{"compound": "BeZnSi2C2S2", "system": "sheet", "method": "PBE+D3(BJ)", "remark": "doubtful: it includes the strain energy of another functional's geometry", "mixing energy relative to isostructural BeSiCS and ZnSiCS sheets [meV/atom]": -8.174}